{"formula": "amorphous InGaZnO4", "case": "Zn atom (bonded to 4 O at 1.92 to 2.10 Å), pristine structure from quench run 8", "xc": "r²SCAN with semicore states", "remark": "such values missed their lab check; a learned potential made the glass", "⁶⁷Zn quadrupole coupling C_Q (eQV_zz/h) [MHz]": 28.7}